Task: estimate the DFT-r2SCAN result for Co2Ga5 intermetallic in P6_3/mmc.
Answer: dNN(Co–Ga) 2.35 Å

Q: What does DFT-r2SCAN give for YbPd2As2 (ytterbium palladium arsenide) in I4/mmm?
A: The As–As nearest-neighbor distance is 2.43 Å, the dNN(Pd–As) is 2.52 Å and the dNN(Yb–As) is 3.24 Å.